DFT results

Calculations on the reaction in water in which HO2⁻ oxidizes the Si-H bond of Si(GeH3)F2-H (a molecular model of SiGe) (extra explicit H2O: 3, etchant: 1 mol/L, reaction type: multistep oxidation) with ωB97M-V/SMD//B3LYP-D4 (remark: this method missed its lab check; probably too high, as this functional overestimates saddles with a long O-O bond) yield a gas-phase electronic contribution to the activation free energy at 25 °C of 73.6 kJ/mol, a continuum solvation term of the activation Gibbs energy ΔG‡ at 25 °C of 13.8 kJ/mol, a ΔZPE‡ at 25 °C of -10.8 kJ/mol, a ΔH‡_thermal (25 °C, excl. ZPE) of 0.1 kJ/mol and a ΔG‡ − ΔH‡ at 25 °C (entropic term, −TΔS‡) of 2.5 kJ/mol.

Calculations on HF attack in aqueous solution that breaks the Si–Si bond of the silicon model compound SiH3-SiH3 (1 extra explicit H2O, 1 M etchant, direct path, no adduct) with ωB97M-V/SMD//B3LYP-D4 (remark: this method missed its lab check; a structure keeps a stray imaginary mode) yield a gas-phase electronic contribution to the activation free energy at 25 °C of 243.8 kJ/mol, a continuum solvation term of the activation Gibbs energy ΔG‡ at 25 °C of -138.8 kJ/mol, a ΔZPE‡ at 25 °C of 6.4 kJ/mol, a ΔH‡_thermal (25 °C, excl. ZPE) of 2.2 kJ/mol and a ΔG‡ − ΔH‡ at 25 °C (entropic term, −TΔS‡) of 32.7 kJ/mol.

Calculations on aqueous-phase scission of the silicon–oxygen bond in Si(OSiH3)F2-OSiH3 (a molecular model for SiO2) by the F⁻ ion (1 M etchant, 4 more waters treated explicitly, associative channel) with ωB97M-V/SMD//B3LYP-D4 (remark: this method missed its lab check) yield a gas-phase electronic contribution to the activation free energy at 25 °C of 103.8 kJ/mol, a continuum solvation term of the activation Gibbs energy ΔG‡ at 25 °C of -52.3 kJ/mol, a ΔZPE‡ at 25 °C of -10.5 kJ/mol, a ΔH‡_thermal (25 °C, excl. ZPE) of -6.9 kJ/mol and a ΔG‡ − ΔH‡ at 25 °C (entropic term, −TΔS‡) of 15.6 kJ/mol.

With ωB97M-V/SMD//B3LYP-D4, we obtain for H-rich nitride or polysilazane cluster SiH2(NH2)-H: Si-H bond cleavage by aqueous OH⁻ (1 M etchant, 3 more waters treated explicitly, associative channel) (remark: this method missed its lab check) a gas-phase electronic contribution to the activation free energy at 25 °C of -54.0 kJ/mol, a continuum solvation term of the activation Gibbs energy ΔG‡ at 25 °C of 39.0 kJ/mol, a ΔZPE‡ at 25 °C of 10.8 kJ/mol, a ΔH‡_thermal (25 °C, excl. ZPE) of -3.3 kJ/mol and a ΔG‡ − ΔH‡ at 25 °C (entropic term, −TΔS‡) of 52.4 kJ/mol.